{"formula": "vacuum-separated HfO₂ (001) slab containing 6 cation planes and constructed from the tetragonal structure (space group P42/nmc)", "case": "indexed on a 3.6 × 3.6 × 5.2 Å cell, with 1 HCl taken up on each face per 25 Å² cell", "xc": "r2SCAN on r2SCAN+rVV10 geometries", "remark": "not checked against measurements; the film left that phase as it relaxed, and what it became depends on the search; sensitive to the arrangement of H", "magnitude of the vacuum potential step across the slab [eV]": 0.22}
{"formula": "a free-standing (101) film of 5 cation layers cut from tetragonal (P42/nmc) Hf0.5Zr0.5O2", "case": "indexed on a 3.6 × 3.6 × 5.2 Å cell, Hf and Zr in alternate planes, with 6 H2O taken up on each face per 45 Å² cell", "xc": "r2SCAN on r2SCAN+rVV10 geometries", "remark": "not checked against measurements; some molecules are loosely bound and turn easily; sensitive to the arrangement of H", "magnitude of the vacuum potential step across the slab [eV]": 0.07}
{"formula": "polar o-phase (Pca21) ZrO₂ (110) film with 8 layers of metal ions and vacuum on both sides", "case": "polar axis c, with 4 H2O taken up on each face per 37 Å² cell", "xc": "LDA on r2SCAN+rVV10 geometries", "remark": "not checked against measurements; some molecules are loosely bound and turn easily; sensitive to the arrangement of H", "magnitude of the vacuum potential step across the slab [eV]": 0.00}